Calculated properties

hafnium oxide Hf2O (space group No. 58); r²SCAN; volume: 15 Å³ per atom
Ti2In intermetallic (space group No. 63); HSE06; volume: 18 Å³ per atom
Ta2MoSe4Te2 (space group P3m1), -3.6% uniaxial strain along [11-20]; rVV10; volume: 24 Å³ per atom
BeCdSn2SbAs3 (space group No. 8), (001) in-plane biaxial strain of -1.2%; SevenNet-0 (machine-learned potential); volume: 27 Å³ per atom